DFT results

* MgAsS3 [C2/m], at 600 K: r²SCAN+rVV10 v_median of heat carriers along the axis of largest κ 2.6 km/s, median relaxation time of heat-carrying phonons along the highest-κ direction 7.4 ps
* monoclinic InMnTeO6 [Pc, monoclinic]: r²SCAN+U (remark: without LO-TO splitting) top zone-centre optical mode 770 1/cm
* monoclinic LiGaN4H8 [P2_1, monoclinic]: r²SCAN+rVV10 (remark: without LO-TO splitting) top zone-centre optical mode 3568 1/cm
* InV2O6 [P-1], at 300 K: r²SCAN+U frequency at which the normalised accumulated lattice thermal conductivity for 100 nm crystallites reaches 50% 82 1/cm, frequency at which the normalised accumulated lattice thermal conductivity for 100 nm crystallites reaches 90% 327 1/cm